A substitutional vanadium impurity at the Si site in β-SiC was studied in HSE06, where its distance from the V atom to its nearest neighbour, C (charge 0) equals 1.96 Å, its displacement of the V atom from the lattice site (charge 0) equals 0.00 Å, its distance from the V atom to its nearest neighbour, C (charge -1) equals 2.02 Å and its displacement of the V atom from the lattice site (charge -1) equals 0.00 Å.